{"formula": "bare (111)-oriented rhodium surface", "case": "surface Rh atom (bonded to 9 Rh, and to O of the adsorbate; 0.1 Å above the adsorbate-free surface's top heavy atom; one of 3 alike) beside adsorbed atomic O, adsorption density 1.01 nm⁻²", "xc": "r2SCAN+rVV10", "length of the shortest rhodium–rhodium bond [Å]": 2.64, "longest Rh–Rh bond length [Å]": 2.74, "rhodium–oxygen bond distance to the adsorbate [Å]": 1.98}